Formula, Symmetry, Method, Mean distance between the antimony site and the 3 closest atoms [Å]
ordered Si0.5Ge2.5Sb4, Pm, DFT (PBEsol), 2.703